Simulation summary

| compound | space group | method | result |
|---|---|---|---|
| tetragonal Sc-Zr-Cu compound ScZr₂Cu | I4/mmm | DFT (r2SCAN) | ε″ (interband, 3 eV) 12; ε″ (interband, 5 eV) 9.0 |
| hexagonal Ba-Cu-Au compound BaCu₂Au₃ | P6/mmm | DFT (r2SCAN) | ε″ (interband, 0.5 eV) 97; ε″ (interband, 0.75 eV) 51; ε″ (interband, 1 eV) 28; ε″ (interband, 1.25 eV) 17; ε″ (interband, 1.5 eV) 13; ε″ (interband, 2 eV) 7.3 |